Calculated properties

Formula; Case; Functional; Remark; Lowest segregation energy, referenced to a substitutional site in bulk Ru (negative values favour segregation) [eV]
Ag at the (10-13)[1-210] symmetric tilt grain boundary in hcp Ru; one solute atom per 0.67 nm²; DFT-PBEsol; the same calculation in r2SCAN missed its lab check; -0.71